Computed values

[PW91] CoAgCu (1 1 0) (space group I4mm), 3.7 Å thick layer: density of states within about 0.2 eV of the Fermi level = 0.639 states/eV per atom, spin polarisation near the Fermi level = -56.75 %, largest spin moment on one atom = 1.854 μB
[PBE] AgCoAl (space group I4mm): density of states within about 0.2 eV of the Fermi level = 0.475 states/eV per atom, mean Fermi velocity = 4.312 10⁵ m/s
[LDA] MnBi (space group P63/mmc), (11-20) surface, 4.2 Å film: density of states within about 0.2 eV of the Fermi level = 0.805 states/eV per atom, spin polarisation near the Fermi level = -18.81 %, largest spin moment on one atom = 3.110 μB
[PBEsol] CoWP (0 0 1) (space group Pnma), 6.7 Å thick layer (remark: doubtful: the average over energy may be far from the value at the Fermi level itself, and can even change the other way): density of states within about 0.2 eV of the Fermi level = 0.691 states/eV per atom
[LDA] HfTiN2 (space group P4/mmm): density of states within about 0.2 eV of the Fermi level = 0.389 states/eV per atom, mean Fermi velocity = 7.703 10⁵ m/s
[r2SCAN] Te, (0001) thin film, about 14 Å thick, with sulfur in place of the outermost tellurium: density of states within about 0.2 eV of the Fermi level = 0.253 states/eV per atom
[r2SCAN] TiTaSi4 (1 1 0) (space group F222), 4.1 Å thick layer: density of states within about 0.2 eV of the Fermi level = 0.474 states/eV per atom
[r2SCAN] B20 MnGe (0 0 1), 9.5 Å thick layer: density of states within about 0.2 eV of the Fermi level = 0.532 states/eV per atom, spin polarisation near the Fermi level = -16.99 %, largest spin moment on one atom = 3.560 μB
[PBEsol] ω-Ti: density of states within about 0.2 eV of the Fermi level = 1.005 states/eV per atom, mean Fermi velocity = 2.206 10⁵ m/s
[LDA] NbMoAs2 (1 0 0) (space group Imm2), 5.0 Å thick layer: density of states within about 0.2 eV of the Fermi level = 0.446 states/eV per atom
[LDA] fcc Co (1 1 1), 6.0 Å thick layer: density of states within about 0.2 eV of the Fermi level = 1.348 states/eV per atom, spin polarisation near the Fermi level = -75.91 %, largest spin moment on one atom = 1.654 μB
[PBEsol] orthorhombic NiGe (space group Pnma), (100) surface, 8.0 Å film: density of states within about 0.2 eV of the Fermi level = 0.565 states/eV per atom
[PBE] CsCl-type TiRu (1 1 0), 6.5 Å thick layer: density of states within about 0.2 eV of the Fermi level = 0.756 states/eV per atom
[optB88-vdW] Ti2CN (space group P-3m1): density of states within about 0.2 eV of the Fermi level = 0.426 states/eV per atom, mean Fermi velocity = 3.717 10⁵ m/s
[PBE] Ag2CuAl2 (0 0 1) (space group Immm), 20.4 Å thick layer (remark: doubtful): density of states within about 0.2 eV of the Fermi level = 0.421 states/eV per atom
[PBEsol] Sc2Pt3Si2, (010) thin film, about 9 Å thick, with lutetium in place of the outermost scandium: density of states within about 0.2 eV of the Fermi level = 0.469 states/eV per atom
[RPBE] CoAuGeSi (1 0 0) (space group Pmn2_1), 3.6 Å thick layer: density of states within about 0.2 eV of the Fermi level = 0.725 states/eV per atom
[PBE] Sr2Ag2AsPb (space group P-6m2): density of states within about 0.2 eV of the Fermi level = 0.421 states/eV per atom
[BLYP] FeCoNi (space group I4mm), (100) surface, 3.7 Å film: density of states within about 0.2 eV of the Fermi level = 1.192 states/eV per atom, spin polarisation near the Fermi level = -75.62 %, largest spin moment on one atom = 2.925 μB
[PBE+D3(BJ)] Zr2HfSnTe8 (space group P2/m), 2D form, 1-layer: density of states within about 0.2 eV of the Fermi level = 0.294 states/eV per atom
[PBEsol] epsilon-Fe (10-11), 11.2 Å thick layer (remark: doubtful): density of states within about 0.2 eV of the Fermi level = 1.608 states/eV per atom
[r2SCAN] PdNiSi2 (1 1 0) (space group Pmm2), 11.4 Å thick layer: density of states within about 0.2 eV of the Fermi level = 0.226 states/eV per atom
[RPBE] HfNbS4 (space group P2/m): density of states within about 0.2 eV of the Fermi level = 0.388 states/eV per atom
[PBE] WC-type MoP: density of states within about 0.2 eV of the Fermi level = 0.383 states/eV per atom, mean Fermi velocity = 6.292 10⁵ m/s